DFT results

CaF₂ (space group Fm3̄m, cubic)
functional: r²SCAN
density ρ: 3.23 g/cc
energy relative to the most stable decomposition products: -1358 meV/atom
cohesion energy: 5.51 eV/atom
measured: density = 3.18 g/cm³ (CaF2 type), cohesive energy = 1549 kJ/mol (atomization energy of the solid, per formula unit)

ZnHfN₂ (space group Pna2₁, orthorhombic)
functional: r²SCAN
density ρ: 8.44 g/cc
energy relative to the most stable decomposition products: 56 meV/atom
cohesion energy: 5.47 eV/atom

Sr₂NiWO₆ (space group P2₁/c, monoclinic)
functional: r²SCAN+U
density ρ: 6.94 g/cc
energy relative to the most stable decomposition products: -33 meV/atom
measured: Sr2NiWO6 (tetragonal double perovskite, I4/m): density = 6.97 g/cm³ (powder, nanostructure, 292 K, X-ray density, nanocrystalline, 49 nm crystallites, XRD Rietveld refinement)

Fe₆Ti₄O₁₅ (space group P1̄, triclinic)
functional: r²SCAN+U
density ρ: 4.85 g/cc
energy relative to the most stable decomposition products: 13 meV/atom